Compound; Space group; Functional; Result
W6SiAs; Pm-3; HSEsol; computed band-gap energy 0.0 eV
ordered InAs0.8Sb0.2; I-4m2; PET-OMAD-S (machine-learned potential); "single-crystal elastic constant C44 31.71 GPa; νH 0.296; empirical-model Hv 3.506 GPa; polycrystalline longitudinal sound velocity 3.780 km/s; transverse sound velocity vt of the polycrystalline aggregate 2.034 km/s; θD^el 218.9 K"
ZrTiTa2Mo6; Amm2; SCAN; DOS within ~0.4 eV of EF 0.826 states/eV per atom
Mg2TiGeO6; R3; rigid-ion Morse (force field); average volume per atom 10 A^3/atom